DFT results

Co2MoGa (Fm-3m) / DFT (r2SCAN) / nearest-neighbour bond length d(Co–Ga): 2.54 Å / nearest-neighbour bond length d(Co–Mo): 2.54 Å
TiSb (P213) / DFT (r2SCAN) / nearest-neighbour bond length d(Ti–Sb): 2.79 Å
intermetallic Pd4In3Ga (P4/mmm) / DFT (r2SCAN) / nearest-neighbour bond length d(Pd–Ga): 2.66 Å / nearest-neighbour bond length d(Pd–In): 2.82 Å
intermetallic TaMnNi14 (P4/mmm) / DFT (r2SCAN) / dNN(Ni–Ni): 2.46 Å / nearest-neighbour bond length d(Mn–Ni): 2.51 Å / nearest-neighbour bond length d(Ta–Ni): 2.51 Å